Calculated properties

Formula & Symmetry & Case & Functional & min. optical phonon freq. at Γ (imag. as negative) [cm^-1] \\
\hline
B4 MgO & - & -1.5% biaxial strain in the (11-20) plane & rigid-ion Morse (force field) & 161.4 \\
Ba2Au3Bi3O8 & R32 & - & MACE-MPA-0 (machine-learned potential) & -210.3 \\
Nb2RuC & P63/mmc, #194 & - & PET-OMat-S (machine-learned potential) & 50.65 \\
PdS & P42/mmc, #131 & - & GGA-PBEsol & 110.3 \\